Computed values

DFT-PBEsol run on PbCd2SeTe2 (Cm, monoclinic) (remark: doubtful) finished: ε_∞ (isotropic average) = 9.619, long-wavelength refractive index n_∞ averaged over polarisation directions = 3.101